crystal & symmetry & functional & θ$_{D}$^el [K] \\
\hline
Cd$_{2}$Zn$_{2}$TeS$_{3}$ & Cm & DFT-PBEsol & 243.7 \\
HfTaZnGa & I-4m2 & DFT-PBEsol & 304.5 \\
KAgB$_{2}$O$_{4}$ & Cm & MACE-MPA-0 (machine-learned potential) & 273.0 \\
ZrAuCuAl & F$\bar{4}$3m & DFT-PBEsol & 228.6 \\
ScInN2 & Pmmm & DFT-PBEsol & 619.8 \\
MgBeSi2P4 & I-4 & DFT-PBEsol & 549.5 \\
LiAgCl$_{2}$ & P$\bar{4}$m2 & DFT-PBEsol & 142.3 \\
Ti$_{3}$Ir$_{2}$CuGaAl$_{2}$ & Amm2 & DFT-PBEsol & 433.1 \\